First-principles data

rMS-RPBEl gives ordered Sc2Te0.25Se0.75 in Amm2, #38 (remark: doubtful: it includes the strain energy of another functional's geometry) an energy of mixing ΔE_mix (reference states: Sc2Te and Sc2Se, both in space group I4/mmm) of 13.59 meV/atom.